{"compound": "diamond cubic Si", "space_group": "Fd-3m", "system": "Ag on Si's site, charge 0, spin 1/2, about Cs symmetry, nucleus: Si with 3 Si at 2.33 to 2.35 Å and 1 Ag at 2.47 Å, with the most spin, mean of 2 alike", "method": "hybrid DFT (HSE06)", "remark": "not the lowest state that a search found; not HSE06's ground state; may be spin-contaminated; sensitive to the k-mesh; rough, as it's sensitive to the k-mesh; the isotropic part lacks core polarization", "principal ²⁹Si hyperfine value (smallest in size) [MHz]": -79.3, "principal ²⁹Si hyperfine value (middle in size) [MHz]": -80.8, "principal ²⁹Si hyperfine value (largest in size) [MHz]": -177}